First-principles data

crystal & symmetry & functional & net magnetic moment [μB per atom] \\
\hline
MnPdO$_4$ & P2$_1$/c & r²SCAN & 0.00 \\
BaPt$_2$In$_5$ & Immm & r²SCAN & 0.00 \\
Li$_3$BaAg & P6$_3$/mmc & r2SCAN+rVV10 & 0.00 \\
HfCoGa$_5$ & P4/mmm & r2SCAN+rVV10 & 0.00 \\